Simulation summary

formula  symmetry  case  theory  remark  result
Cr<sub>2</sub>MoVN<sub>4</sub>  P-6m2  Al<sub>Cr</sub> center, doped with 12.5% aluminum  LDA  -  DOS within ~0.4 eV of E<sub>F</sub> 0.590 states/eV per atom; spin polarisation in the vicinity of the Fermi level -0.95 %; net spin magnetization integrated over the cell 0.609 Bohr magnetons; maximum local spin moment 0.171 Bohr magnetons
Ta<sub>5</sub>W<sub>3</sub>  P4/mmm  -  AM05  -  DOS within ~0.4 eV of E<sub>F</sub> 0.909 states/eV per atom
Bi<sub>3</sub>S<sub>4</sub>  R-3m  -  r2SCAN+SOC  -  DOS within ~0.4 eV of E<sub>F</sub> 0.305 states/eV per atom
MgRh<sub>4</sub>Al<sub>3</sub>  P4/mmm  Rh<sub>Al</sub><sup>×</sup> center (site 2 of 3), 32 atoms per supercell  v2-sregTM  -  DOS within ~0.4 eV of E<sub>F</sub> 0.332 states/eV per atom
Sn<sub>4</sub>Bi<sub>2</sub>P  R-3m  Sn<sub>i</sub><sup>×</sup> center, 28 atoms per supercell  PBEsol  -  DOS within ~0.4 eV of E<sub>F</sub> 0.437 states/eV per atom
In<sub>2</sub>Al<sub>4</sub>N<sub>3</sub>P<sub>3</sub>  P1  In<sub>Al</sub><sup>×</sup> center (site 1 of 4), 24 atoms per supercell  HSE06  -  DOS within ~0.4 eV of E<sub>F</sub> 0.068 states/eV per atom
MnCoSn<sub>4</sub>  C2/m  -  vdW-DF2  doubtful  DOS within ~0.4 eV of E<sub>F</sub> 0.574 states/eV per atom; spin polarisation in the vicinity of the Fermi level -5.65 %; maximum local spin moment 3.664 Bohr magnetons
Pt<sub>2</sub>AgGa  P4/mmm  -  HISS  -  DOS within ~0.4 eV of E<sub>F</sub> 0.197 states/eV per atom
Y<sub>3</sub>Pt<sub>2</sub>Au<sub>3</sub>  P31m  Pt<sub>Au</sub><sup>×</sup> center, 24 atoms per supercell  r2SCAN+SOC  -  DOS within ~0.4 eV of E<sub>F</sub> 0.518 states/eV per atom
ZrTiNb<sub>2</sub>N<sub>4</sub>  P3m1  Vac<sub>Ti</sub><sup>×</sup> center, 32 atoms per supercell  r2SCAN+SOC  -  DOS within ~0.4 eV of E<sub>F</sub> 0.322 states/eV per atom
Zr<sub>5</sub>Pb<sub>3</sub>Se  P6<sub>3</sub>/mcm  Pb<sub>i</sub><sup>×</sup> center, 36 atoms per supercell  HSE06  -  DOS within ~0.4 eV of E<sub>F</sub> 0.378 states/eV per atom
D88 Zr<sub>5</sub>Si<sub>3</sub>  -  -  optB88-vdW  -  DOS within ~0.4 eV of E<sub>F</sub> 0.531 states/eV per atom
Zr<sub>2</sub>PdAu  P4/mmm  Cu<sub>Au</sub> center, 1 out of 8  r2SCAN+SOC  -  DOS within ~0.4 eV of E<sub>F</sub> 0.966 states/eV per atom
PtZn<sub>3</sub>  Pm-3m  -  rVV10  -  DOS within ~0.4 eV of E<sub>F</sub> 0.297 states/eV per atom
Nb<sub>2</sub>Zn<sub>3</sub>Ga  R-3m  Vac<sub>Zn</sub><sup>×</sup> center, 24 atoms per supercell  r²SCAN  -  DOS within ~0.4 eV of E<sub>F</sub> 0.488 states/eV per atom
Ti5Si3  P63/mcm  Co substituting for Si, 1 in 12  HSE06  -  DOS within ~0.4 eV of E<sub>F</sub> 0.489 states/eV per atom